Computed values

At the PBEsol level, WMoO6 in Amm2 (at 3 GPa) (remark: doubtful) shows a hole mass (harmonic mean over directions) of 1.755 m_e. According to PBE, orthorhombic KV2O5 in Pmmn, No. 59 (remark: doubtful) has a hole mass (harmonic mean over directions) of 4.272 m_e. According to PBEsol, MnS in R-3m has a hole mass (harmonic mean over directions) of 0.221 m_e and a largest spin moment on one atom of 4.038 μB. Experimentally, MnS (α, Fm-3m) has an ordered moment of 5 μB (for Mn, low temperature, neutron diffraction). According to PBE, tetragonal NaLaZr2O6 in I-42m, No. 121 has a hole mass (harmonic mean over directions) of 1.270 m_e.